Computed values

When monoclinic GaScAl2N4 (Cm, monoclinic) is calculated with DFT-HSE06, the calculated smallest valence-to-conduction band gap at the same k-point is 3.414 eV.
When tetragonal Cs2NaAlBrF5 (I4mm, tetragonal) is calculated with DFT-PBEsol, the ω_max(Γ) of the simulation cell is 575.6 cm-1.